Relaxed structures from a DFT study of one impact of a neutral 25 eV Ar atom on Si(111), with one Cl on each top Si atom; incident along the normal, aimed at a point 0.1 Å from the highest Si atom, on a line that passes 0.10 Å from Cl 2.1 Å above the top and 0.10 Å from Si at the top

They can include metastable forms, forms that only their symmetry keeps from distorting, and reference structures, such as a clean host or a free molecule. Many lattices were held, and may come from another functional. Learned potentials proposed many of the starting structures, and made any amorphous part.

A slab after an impact (9 Cl, 9 H and 72 Si atoms), relaxed in r2SCAN with the first 27 atoms held:
90
Lattice="5.7655 9.9861 0 -11.531 0 0 0 0 27.7" pbc="T T F"
H -9.61 1.11 2
H -5.766 1.11 2
H -1.922 1.11 2
H -7.688 4.439 2
H -3.844 4.439 2
H 0 4.439 2
H -5.766 7.767 2
H -1.922 7.767 2
H 1.922 7.767 2
Si -9.609 1.11 3.495
Si -5.766 1.11 3.495
Si -1.922 1.11 3.495
Si -7.687 4.438 3.495
Si -3.844 4.438 3.495
Si 0 4.438 3.495
Si -5.766 7.767 3.495
Si -1.922 7.767 3.495
Si 1.922 7.767 3.495
Si -7.687 0 4.28
Si -3.844 0 4.28
Si 0 0 4.28
Si -5.766 3.329 4.28
Si -1.922 3.329 4.28
Si 1.922 3.329 4.28
Si -3.844 6.657 4.28
Si 0 6.657 4.28
Si 3.844 6.657 4.28
Si -9.636 2.117 6.214
Si -5.747 3.372 6.627
Si -1.944 3.37 6.637
Si -7.682 6.663 6.645
Si -0.013 6.652 6.644
Si -1.908 9.943 6.637
Si 1.917 9.978 6.643
Si 5.75 9.961 6.644
Si -3.827 6.658 6.65
Si -5.758 5.577 7.443
Si -3.849 8.868 7.44
Si -7.553 2.146 7.467
Si -3.848 2.208 7.457
Si -0.153 2.152 7.531
Si -1.909 5.557 7.501
Si 0.006 8.849 7.452
Si 3.831 8.857 7.455
Si 1.919 5.72 7.555
Si 1.918 3.483 8.144
Si -3.845 2.246 9.82
Si -7.692 2.273 9.806
Si -5.763 5.6 9.798
Si -3.856 8.871 9.794
Si -0.004 8.914 9.819
Si 3.83 8.93 9.825
Si 0.035 2.284 9.887
Si -1.876 5.552 9.896
Si 1.927 5.698 9.921
Si -9.581 1.104 10.572
Si -5.768 1.135 10.62
Si -1.92 1.154 10.636
Si -7.684 4.491 10.582
Si -3.86 4.474 10.594
Si -5.789 7.809 10.61
Si -1.931 7.798 10.603
Si 1.913 7.892 10.711
Si 0.081 4.479 10.78
Si -9.497 1.344 12.886
Si -7.832 4.28 12.899
Si -3.992 4.528 12.943
Si -5.723 1.122 12.981
Si -1.947 1.208 12.993
Si -5.86 7.852 12.971
Si -2.042 7.888 12.951
Si 1.873 7.843 13.05
Si -0.205 4.614 13.19
Si -7.712 0.123 13.723
Si 0.059 0.205 13.708
Si -5.869 3.347 13.715
Si 3.72 6.561 13.727
Si -3.947 6.746 13.728
Si -3.809 0.052 13.834
Si -2.124 3.42 13.774
Si -0.129 6.863 13.808
Cl 1.045 3.841 14.703
Cl -7.766 0.132 15.786
Cl 0.063 0.141 15.772
Cl -5.911 3.376 15.78
Cl -2.217 3.372 15.834
Cl 3.767 6.562 15.79
Cl -3.919 6.715 15.791
Cl -3.836 0.096 15.896
Cl -0.156 6.946 15.868

A slab after an impact (9 Cl, 9 H and 72 Si atoms), relaxed in r2SCAN with the first 27 atoms held:
90
Lattice="5.7655 9.9861 0 -11.531 0 0 0 0 27.7" pbc="T T F"
H -9.61 1.11 2
H -5.766 1.11 2
H -1.922 1.11 2
H -7.688 4.439 2
H -3.844 4.439 2
H 0 4.439 2
H -5.766 7.767 2
H -1.922 7.767 2
H 1.922 7.767 2
Si -9.609 1.11 3.495
Si -5.766 1.11 3.495
Si -1.922 1.11 3.495
Si -7.687 4.438 3.495
Si -3.844 4.438 3.495
Si 0 4.438 3.495
Si -5.766 7.767 3.495
Si -1.922 7.767 3.495
Si 1.922 7.767 3.495
Si -7.687 0 4.28
Si -3.844 0 4.28
Si 0 0 4.28
Si -5.766 3.329 4.28
Si -1.922 3.329 4.28
Si 1.922 3.329 4.28
Si -3.844 6.657 4.28
Si 0 6.657 4.28
Si 3.844 6.657 4.28
Si -9.636 2.172 6.239
Si -5.747 3.366 6.627
Si -1.94 3.363 6.633
Si -0.009 6.645 6.642
Si -7.685 6.653 6.647
Si -5.782 9.939 6.644
Si -1.887 9.923 6.638
Si 1.924 9.973 6.644
Si -3.824 6.65 6.656
Si -7.55 2.122 7.449
Si -5.76 5.57 7.446
Si -3.839 8.865 7.44
Si -0.15 2.129 7.506
Si -3.843 2.206 7.453
Si -1.898 5.548 7.501
Si 0.021 8.834 7.455
Si 3.833 8.846 7.456
Si 1.915 5.722 7.568
Si 1.91 3.495 8.179
Si -7.667 2.273 9.787
Si -3.821 2.253 9.815
Si -5.754 5.607 9.803
Si -3.842 8.875 9.796
Si 0.014 8.916 9.821
Si 3.85 8.944 9.825
Si 0.081 2.311 9.864
Si -1.869 5.562 9.895
Si 1.943 5.721 9.93
Si -9.551 1.113 10.57
Si -5.742 1.139 10.613
Si -1.88 1.177 10.618
Si -7.674 4.489 10.577
Si -3.848 4.478 10.592
Si -5.775 7.817 10.614
Si -1.914 7.808 10.602
Si 1.937 7.913 10.721
Si 0.091 4.502 10.784
Si -9.446 1.409 12.883
Si -7.851 4.238 12.894
Si -3.986 4.541 12.941
Si -5.687 1.125 12.976
Si -1.917 1.223 12.979
Si -5.848 7.869 12.974
Si -2.029 7.902 12.952
Si 1.893 7.842 13.055
Si -0.203 4.634 13.192
Si -7.685 0.141 13.72
Si 0.097 0.244 13.698
Si -5.856 3.351 13.708
Si 3.732 6.546 13.726
Si -3.935 6.76 13.728
Si -3.77 0.055 13.827
Si -2.119 3.429 13.771
Si -0.118 6.883 13.814
Cl 1.043 3.865 14.71
Cl -7.741 0.16 15.783
Cl 0.104 0.206 15.763
Cl -5.898 3.387 15.773
Cl -2.203 3.374 15.831
Cl 3.785 6.556 15.789
Cl -3.909 6.724 15.792
Cl -3.792 0.107 15.887
Cl -0.142 6.96 15.875
